Simulation summary

PBE gives neutral antisite gold on the tin sublattice (AuSn) (next to 3 Au and 3 Cu) in hexagonal Sn2CuAu (P-6m2) (32-atom supercell, elemental reference states) (remark: doubtful: it includes the strain energy of another functional's geometry) a formation energy E_f of 0.44 eV. PW91 predicts that a neutral nitrogen vacancy defect (VN) in a sheet of hafnium nitride bromide (HfNBr) (24-atom supercell, elemental reference states) (remark: doubtful: it includes the strain energy of another functional's geometry) has a formation energy E_f of 4.51 eV. LDA gives a neutral tellurium vacancy defect (VTe) (site 7 of 7) in trigonal Mo3WSeTe7 (P3m1) (36-atom supercell, elemental reference states) (remark: doubtful: it includes the strain energy of another functional's geometry) a formation energy E_f of 3.02 eV. RPBE gives a neutral germanium vacancy defect (VGe) in a sheet of SnGeSe4 (36-atom supercell, elemental reference states) (remark: doubtful: it includes the strain energy of another functional's geometry) a formation energy E_f of 1.50 eV. rev-vdW-DF2 gives a neutral tantalum vacancy defect (VTa) in trigonal MoTaSSe3 (P3m1) (24-atom supercell, elemental reference states) (remark: doubtful: it includes the strain energy of another functional's geometry) a formation energy E_f of 3.44 eV. r2SCAN predicts that neutral antisite germanium on the tin sublattice (GeSn) (site 2 of 2) in trigonal SnGe2 (P3m1) (supercell of 24 atoms, under tin-rich conditions) has a formation energy E_f of -0.07 eV. PBEsol+D3(BJ) predicts that a neutral oxygen vacancy defect (VO) (next to 2 Al and 1 Ge) in monoclinic Al4GeO8 (C2/m) (26-atom supercell, elemental reference states) (remark: doubtful: it includes the strain energy of another functional's geometry) has a formation energy E_f of 5.66 eV. PBEsol predicts that a neutral palladium vacancy defect (VPd) (14-fold site) in trigonal Sn2AuPd3 (P-3m1) (36-atom supercell, elemental reference states) has a formation energy E_f of 0.80 eV. MACE-MPA-0 (machine-learned potential) gives a neutral nitrogen vacancy defect (VN) (site 1 of 4) in monoclinic AlGa3N4 (Pm) (32-atom supercell, elemental reference states) a formation energy E_f of 4.51 eV. PBEsol predicts that a neutral arsenic vacancy defect (VAs) (site 5 of 6) in monoclinic Zr2As3P (Pm) (24-atom supercell, elemental reference states) (remark: doubtful: it includes the strain energy of another functional's geometry) has a formation energy E_f of 2.59 eV. PBEsol predicts that neutral antisite hafnium on the tungsten sublattice (HfW) (next to 6 Hf and 6 W) in kappa-W4Hf9S (28-atom supercell, elemental reference states) has a formation energy E_f of 0.93 eV. LDA predicts that neutral antisite molybdenum on the vanadium sublattice (Mo_V) in trigonal VMoSTe3 (P3m1) (24-atom supercell, elemental reference states) (remark: doubtful: it includes the strain energy of another functional's geometry) has a formation energy E_f of 0.46 eV. PBE+D3(BJ) gives a neutral arsenic vacancy defect (VAs) (site 3 of 3) in triclinic GaInPAs (P1) (24-atom supercell, elemental reference states) (remark: doubtful: it includes the strain energy of another functional's geometry) a formation energy E_f of 2.01 eV. r2SCAN predicts that a neutral nitrogen vacancy defect (VN) in willemite-II trisilicon tetranitride (I-43d) (supercell of 56 atoms, under nitrogen-rich conditions) (remark: doubtful: it includes the strain energy of another functional's geometry) has a formation energy E_f of 6.03 eV. PBE gives a neutral oxygen vacancy defect (VO) (next to 3 Fe) in hexagonal FeMnIn2O6 (P-6m2) (30-atom supercell, elemental reference states) (remark: not the ground state) a formation energy E_f of 2.80 eV. PBEsol gives a neutral B interstitial in YPtBi (F-43m) (24-atom cell, from the pure elements) a formation energy E_f of 3.50 eV. PBE predicts that a neutral Ir-on-Ca antisite in C15 CaIr2 (Fd-3m) (24-atom cell, Ca-rich) (remark: doubtful: it includes the strain energy of another functional's geometry) has a formation energy E_f of 3.91 eV. r2SCAN predicts that a neutral vanadium vacancy defect (Va_V) in Pt2Mo-type Ni2V (Immm) (supercell of 27 atoms, under nickel-rich conditions) has a formation energy E_f of 2.12 eV. PBEsol gives neutral antisite zinc on the sulfur sublattice (ZnS) in tetragonal Zn2SSe (P-4m2) (32-atom supercell, elemental reference states) a formation energy E_f of 4.75 eV. PBEsol predicts that neutral antisite sodium on the bismuth sublattice (NaBi) in rhombohedral sodium bismuth disulfide (NaBiS2) (R-3m) (28-atom supercell, elemental reference states) has a formation energy E_f of 0.89 eV. PBE gives a neutral B-on-P antisite (site 2 of 4) in AlGaB2P4 (P3m1) (32-atom cell, from the pure elements) (remark: doubtful: it includes the strain energy of another functional's geometry) a formation energy E_f of 1.40 eV. PBE+D3(BJ) predicts that a neutral sulfur vacancy defect (VS) (2-fold site) in monoclinic antimony(III) sulfide (Sb2S3) (C2/m) (supercell of 30 atoms, under antimony-rich conditions) has a formation energy E_f of 1.10 eV. SevenNet-0 (machine-learned potential) gives a neutral Y vacancy in YSc3O6 (R3) (40-atom cell, from the pure elements) a formation energy E_f of 11.57 eV. PBEsol gives a neutral silicon vacancy defect (VSi) (next to 3 Ge, 2 Si, 1 Ta and 4 W) in monoclinic W3Ta2Ge5Si5 (Cm) (45-atom supercell, elemental reference states) a formation energy E_f of 2.49 eV. r2SCAN gives a neutral B interstitial in ZrCuSi2 (P4/nmm) (under -1% of biaxial strain in the (001) plane (on the ordered crystal's own axes), 32-atom cell, from the pure elements) a formation energy E_f of 0.57 eV. PET-MAD-S 1.6 (machine-learned potential) gives neutral antisite aluminum on the gallium sublattice (AlGa) (4-fold site) in trigonal AlGaNAs (P3m1) (32-atom supercell, elemental reference states) a formation energy E_f of -1.54 eV. PBE gives a neutral S vacancy (3-fold site) in WS3 (Imma) (32-atom cell, S-rich) (remark: doubtful: it includes the strain energy of another functional's geometry) a formation energy E_f of 1.63 eV. r2SCAN+SOC predicts that a neutral molybdenum vacancy defect (VMo) in trigonal MoWN2 (P3m1) (36-atom supercell, elemental reference states) (remark: doubtful: it includes the strain energy of another functional's geometry) has a formation energy E_f of 1.33 eV. PBEsol gives neutral antisite tin on the silicon sublattice (SnSi) (next to 4 Si) in tetragonal SnSi3 (P-4m2) (supercell of 32 atoms, under silicon-rich conditions) a formation energy E_f of -0.28 eV. MACE-MPA-0 (machine-learned potential) gives the neutral hydrogen interstitial (H_i) in hexagonal ZnScSi (P-6m2) (36-atom supercell, elemental reference states) (remark: doubtful: it relaxed to a cell whose proportions differ from the given one's by over 8%) a formation energy E_f of -0.12 eV. r2SCAN predicts that a neutral Pt-on-Br antisite in K2PtBr4 (P4/mmm) (under +2.4% of biaxial strain in the (001) plane (on the ordered crystal's own axes), 28-atom cell, from the pure elements) (remark: doubtful: it includes the strain energy of another functional's geometry) has a formation energy E_f of 4.92 eV. LAK predicts that a neutral Ta vacancy in HfTa3C4 (Pm-3m) (32-atom cell, from the pure elements) (remark: doubtful: it includes the strain energy of another functional's geometry) has a formation energy E_f of 3.88 eV.